Ti₄SnC₂Se [No. 187], neutral antisite titanium on the tin sublattice, supercell of 32 atoms by HSE06 → DOS near EF (about ±0.4 eV) 0.379 states/eV per atom
CoPtSe₄, aluminum-on-cobalt substitution in a sheet, 1/6 substitution by r²SCAN → work function Φ 5.86 eV
PtIn₅ [No. 12], mercury-on-indium substitution (site 3 of 4), 1/20 substitution by vdW-DF-C09 → DOS near EF (about ±0.4 eV) 0.279 states/eV per atom
Ga₅Al₃Sb₈ [No. 38], neutral antisite gallium on the antimony sublattice (site 3 of 5), 32-atom cell, μi = μi(pure element) by PET-OMAD-S (machine-learned potential) → E_f 1.68 eV